Y3NiIn3Sn2 [P-62m], (10-10) surface, 19.5 Å film / r²SCAN / surface energy γ: 0.78 J/m2
Pd (palladium) [R-3m], (0001)-oriented surface, 13.6 Å film / WC (remark: doubtful: it includes the strain energy of another functional's geometry) / surface energy γ: 1.62 J/m2 [experiment: Pd (fcc, Fm-3m): mean surface energy 2.1 J/m²]
YbRu2Ge2 [I4/mmm], (100)-oriented surface, 8.4 Å film / GGA-PBEsol / surface energy γ: 1.97 J/m2
wurtzite boron phosphide [P6_3mc], (10-10)-oriented surface, 11.0 Å film / PET-MAD-S 1.6 (machine-learned potential) / surface energy γ: 1.70 J/m2
Nb4SiBi2 [I4/mcm], (101)-oriented surface, 11.1 Å film / r²SCAN+SOC (remark: doubtful: it includes the strain energy of another functional's geometry) / surface energy γ: 1.62 J/m2
Ag2Cu2In [R-3m], (10-11) surface, 7.5 Å film / r²SCAN / surface energy γ: 0.61 J/m2
TaNiGe [Pnma], (010)-oriented surface, 7.5 Å film / LDA (remark: doubtful: it includes the strain energy of another functional's geometry) / surface energy γ: 2.85 J/m2
HfSiO4 [I41/amd], (110) surface, 4.6 Å film / GGA-PBEsol / surface energy γ: 1.38 J/m2
BaB6 (barium hexaboride) [Pm-3m], (311)-oriented surface, 5.1 Å film / r²SCAN / surface energy γ: 2.15 J/m2
TiAgAl2 [P4mm], (110)-oriented surface, 4.2 Å film / LDA (remark: doubtful: it includes the strain energy of another functional's geometry) / surface energy γ: 1.51 J/m2
Zn2GaPN4 [I-4], (100)-oriented surface, 4.5 Å film / LDA (remark: doubtful: it includes the strain energy of another functional's geometry) / surface energy γ: 2.59 J/m2
Ca3Ag3AsSb2 [P-62m], (10-10)-oriented surface, 19.0 Å film / HSE (remark: doubtful: it includes the strain energy of another functional's geometry) / surface energy γ: 0.82 J/m2
U2Ir2In [P4/mbm], (100) surface, 3.8 Å film / TM (remark: doubtful: it includes the strain energy of another functional's geometry) / surface energy γ: 1.98 J/m2
YAP (yttrium orthoaluminate), (001)-oriented surface, 10.3 Å film / GGA-PBEsol / surface energy γ: 1.73 J/m2
LaAgPb [P6_3mc], (11-20)-oriented surface, 4.9 Å film / HISS+SOC (remark: doubtful: it includes the strain energy of another functional's geometry) / surface energy γ: 0.93 J/m2
LaIr2Al3 [Cmcm], (110) surface, 18.5 Å film / HSE (remark: doubtful: it includes the strain energy of another functional's geometry) / surface energy γ: 1.67 J/m2